Calculated properties

Calculations on AgLiPtH$_{2}$ (C2/c) with SCAN (remark: doubtful: it includes the strain energy of another functional's geometry) yield an E$_{mix}$ (ref. PtAg$_{2}$H$_{2}$ and PtLi$_{2}$H$_{2}$, both Immm) of 14.27 meV atom⁻¹.

Calculations on Pt2Li3AgH4 (C2) with LDA (remark: doubtful: the cell and its end members may not have kept one structure) yield an E$_{mix}$ (ref. PtAg$_{2}$H$_{2}$ and PtLi$_{2}$H$_{2}$, both Immm) of 2.970 meV atom⁻¹.